DFT results

HCl-covered InP(110) (6.1 HCl/nm², initially bare), removal of one surface atom as InCl3(g), 1.47 nm² cell; rev-vdW-DF2//r2SCAN+rVV10 (remark: not checked against measurements; a rebuilt layer, which a real surface needn't reach; an upper bound); ΔE$_{removal}$ at the most favorable site found, with any ligands drawn from the surface: 1.63 eV
tetragonal SrTiO$_3$(001) (TiO$_2$ termination), clean at the outset, after O→Br exchange of 5.0 O per nm² with 2 Br per O removed, removal of one surface atom as TiBr4(g), 1.21 nm² cell; RPBE//r2SCAN+rVV10 (remark: not checked against measurements; a rebuilt layer, which a real surface needn't reach; an upper bound); ΔE$_{removal}$ at the most favorable site found, with any ligands drawn from the surface: -0.56 eV
4H-SiC(11$\bar{2}$0) with 7.5 HBr nm⁻² adsorbed on the initially clean surface, removal of one surface atom as SiBr(g), 1.07 nm² cell; r2SCAN+rVV10 (remark: not checked against measurements; an upper bound); ΔE$_{removal}$ at the most favorable site found, with any ligands drawn from the surface: 8.28 eV
initially bare Si(100), with buckled dimers (p(2×2)), after adsorbing 3.4 S per nm², removal of one surface atom as Si(g), 1.18 nm² cell; HSE06//r2SCAN+rVV10 (remark: not checked against measurements; a rebuilt layer, which a real surface needn't reach; an upper bound); ΔE$_{removal}$ at the most favorable site found, with any ligands drawn from the surface: 5.98 eV
initially bare monoclinic WO3(001), after adsorbing 1.8 HCl per nm², removal of one surface atom as H2O(g), 1.08 nm² cell; RPBE//r2SCAN+rVV10 (remark: not checked against measurements; an upper bound); ΔE$_{removal}$ at the most favorable site found, with any ligands drawn from the surface: 0.51 eV
Al$_2$O$_3$ (amorphous, initially bare) after HCl adsorption to a surface coverage of 5.4 per square nanometer, removal of one surface atom as H2O(g), 1.11 nm² cell; r2SCAN+rVV10 (remark: not checked against measurements; a rebuilt layer, which a real surface needn't reach; an upper bound; one patch of a glass that a learned potential made); ΔE$_{removal}$ at the most favorable site found, with any ligands drawn from the surface: 1.72 eV
bare Ru(10$\bar{1}$0) following nitrogen adsorption, 1.1 × 10¹⁴ cm⁻² N added, removal of one surface atom as Ru(g), 0.92 nm² cell; RPBE//r2SCAN+rVV10 (remark: not checked against measurements; an upper bound; its electronic state is in doubt; r2SCAN+rVV10's magnetism here may be an artefact); ΔE$_{removal}$ at the most favorable site found, with any ligands drawn from the surface: 7.14 eV
Cl-terminated Ge(111) (one Cl per top Ge atom) with 3.2 Cl per nm² additionally adsorbed, removal of one surface atom as GeCl3(g), 1.25 nm² cell; rev-vdW-DF2//r2SCAN+rVV10 (remark: not checked against measurements; a rebuilt layer, which a real surface needn't reach; an upper bound); ΔE$_{removal}$ at the most favorable site found, with any ligands drawn from the surface: 1.85 eV
bare Ta(110) following oxygen adsorption, 9.8 × 10¹⁴ cm⁻² O added, removal of one surface atom as Ta(g), 0.92 nm² cell; rev-vdW-DF2//r2SCAN+rVV10 (remark: not checked against measurements; an upper bound); ΔE$_{removal}$ at the most favorable site found, with any ligands drawn from the surface: 8.10 eV
β-Si$_3$N$_4$(0001) (6.0 NH$_2$/nm², 6.0 NH/nm²) after uptake of 5.3 HCl/nm², removal of one surface atom as SiCl4(g), 1.50 nm² cell; r2SCAN+rVV10 (remark: not checked against measurements; an upper bound); ΔE$_{removal}$ at the most favorable site found, with any ligands drawn from the surface: 6.82 eV
bare GaAs(110) following hydrogen adsorption, 3.0 × 10¹⁴ cm⁻² H added, removal of one surface atom as GaH(g), 1.35 nm² cell; HSE06//r2SCAN+rVV10 (remark: not checked against measurements; an upper bound); ΔE$_{removal}$ at the most favorable site found, with any ligands drawn from the surface: 3.74 eV
Si$_{0.5}$Ge$_{0.5}$(100) p(2×2) buckled-dimer surface with 4.9 Cl atoms nm⁻² adsorbed on the initially clean surface, removal of one surface atom as GeCl4(g), 1.23 nm² cell; rev-vdW-DF2//r2SCAN+rVV10 (remark: not checked against measurements; an upper bound; one random arrangement of the alloy); ΔE$_{removal}$ at the most favorable site found, with any ligands drawn from the surface: 6.10 eV
InGaZnO$_4$ (amorphous, initially bare) after HF adsorption to a surface coverage of 3.4 per square nanometer, removal of one surface atom as GaF3(g), 1.16 nm² cell; RPBE//r2SCAN+rVV10 (remark: not checked against measurements; a rebuilt layer, which a real surface needn't reach; an upper bound; one patch of a glass that a learned potential made); ΔE$_{removal}$ at the most favorable site found, with any ligands drawn from the surface: 4.38 eV
bare Ir(100) following oxygen adsorption, 20.4 × 10¹⁴ cm⁻² O added, removal of one surface atom as IrO2(g), 1.18 nm² cell; RPBE//r2SCAN+rVV10 (remark: not checked against measurements; a rebuilt layer, which a real surface needn't reach; an upper bound; its electronic state is in doubt; r2SCAN+rVV10's magnetism here may be an artefact; this coverage is unstable against its neighbours, or a lower structure was missed); ΔE$_{removal}$ at the most favorable site found, with any ligands drawn from the surface: 2.76 eV
restructured bare (001) surface of monoclinic ZrO$_2$ following uptake of 11.2 HCl per nm², removal of one surface atom as H2O(g), 1.07 nm² cell; r2SCAN+rVV10 (remark: not checked against measurements; a rebuilt layer, which a real surface needn't reach; an upper bound); ΔE$_{removal}$ at the most favorable site found, with any ligands drawn from the surface: 0.92 eV
GaN(10$\bar{1}$0) whose top Ga and N atoms carry one NH$_2$ and one H respectively, after F has displaced 4.1 NH$_2$ per nm², removal of one surface atom as GaF3(g), 0.99 nm² cell; r2SCAN+rVV10 (remark: not checked against measurements; an upper bound); ΔE$_{removal}$ at the most favorable site found, with any ligands drawn from the surface: 7.54 eV
α-quartz SiO2(0001) with 9.7 F per nm², after replacing 4.2 O per nm² by 2 F each, removal of one surface atom as SiF4(g), 1.44 nm² cell; r2SCAN+rVV10 (remark: not checked against measurements; an upper bound); ΔE$_{removal}$ at the most favorable site found, with any ligands drawn from the surface: 1.86 eV
bare Ag(111) following hydrogen adsorption, 1.2 × 10¹⁴ cm⁻² H added, removal of one surface atom as Ag(g), 0.86 nm² cell; r2SCAN+rVV10 (remark: not checked against measurements; an upper bound); ΔE$_{removal}$ at the most favorable site found, with any ligands drawn from the surface: 3.80 eV
cubic TaN(100), bare before modification, with each of 7.8 N per nm² replaced by 2 O, removal of one surface atom as TaO(g), 0.77 nm² cell; RPBE//r2SCAN+rVV10 (remark: not checked against measurements; a rebuilt layer, which a real surface needn't reach; an upper bound; r2SCAN+rVV10's magnetism here may be an artefact; the slab may be too thin; the starting surface has a lower form); ΔE$_{removal}$ at the most favorable site found, with any ligands drawn from the surface: 5.89 eV
initially bare rutile TiO2(110), after adsorbing 3.5 HBr per nm², removal of one surface atom as H2O(g), 1.15 nm² cell; r2SCAN+rVV10 (remark: not checked against measurements; a rebuilt layer, which a real surface needn't reach; an upper bound; sensitive to the slab's thickness); ΔE$_{removal}$ at the most favorable site found, with any ligands drawn from the surface: 1.49 eV
AlN(0001) surface precovered with 3/4 ML OH and 1/4 ML H$_2$O atop Al, with 1.0 HF per nm² then adsorbed, removal of one surface atom as NH3(g), 1.00 nm² cell; HSE06//r2SCAN+rVV10 (remark: not checked against measurements; a rebuilt layer, which a real surface needn't reach; an upper bound; the polar slab has an unscreened field; the starting surface has a lower form); ΔE$_{removal}$ at the most favorable site found, with any ligands drawn from the surface: 0.96 eV
surface formed by adsorbing HF on bare rutile SnO$_2$(110) at an areal density of 7.0 nm⁻², removal of one surface atom as H2O(g), 1.29 nm² cell; r2SCAN+rVV10 (remark: not checked against measurements; an upper bound; sensitive to the slab's thickness); ΔE$_{removal}$ at the most favorable site found, with any ligands drawn from the surface: 0.95 eV